Simulation summary

compound  space group  method  energy of mixing from Ag2HgGeSTe3 and Ag2HgSiSTe3 in the Cm structure [meV/atom]
Ag4Hg2SiGeS2Te6  Cm, no. 8  PBEsol  0.146